First-principles data

[r2SCAN+rVV10] I-42d ZnSnP2(100) on Fd-3m Ge(100), fit 2: interface separation work (W_sep) = 1.35 J/m², shortest interatomic distance across the interface = 2.38 Å, interface dipole potential step = 0.21 eV
[r2SCAN+rVV10] AlN(10-10) with a Cu3AsS4(110) overlayer: interface separation energy = 0.92 J/m², shortest interatomic distance across the interface = 1.95 Å, interface dipole barrier = 0.38 eV
[r2SCAN+rVV10] Ru(10-11) with a tetragonal HfO2(001) (distorted by relaxation) overlayer (remark: an idealized interface; this method failed its lab check): inverse interface capacitance (electronic and ionic response) = -0.6 m²/F, EOT increase with ions allowed to relax = -0.2 Å
[r2SCAN+rVV10 with HSE06 band edges] P-4m2 Si3Ge(110) [diamond structure (100)] on I4/mmm Ba2ZrS4(001): valence-band offset (Si3Ge minus Ba2ZrS4) = 1.69 eV, conduction-band offset (Si3Ge minus Ba2ZrS4) = 1.16 eV